1. monoclinic GeSeTe in C2/m: r2SCAN+rVV10 mean Ge-site bond distance (CN = 6) 2.789 Å
2. monoclinic Ge3SSe2 in C2/c: r2SCAN meta-GGA mean Ge-site bond distance (CN = 6) 2.776 Å
3. monoclinic GeSn2Se6 in C2/m: r2SCAN+D3(BJ) mean Ge-site bond distance (CN = 6) 2.592 Å
4. Ge3Sn3Se2Te4 in C2/m: r2SCAN meta-GGA mean Ge-site bond distance (CN = 6) 3.003 Å
5. monoclinic GeSn2Te2Se in C2: r2SCAN meta-GGA mean Ge-site bond distance (CN = 6) 3.069 Å
6. GeSnSTe in C2/m: r2SCAN meta-GGA mean Ge-site bond distance (CN = 6) 2.874 Å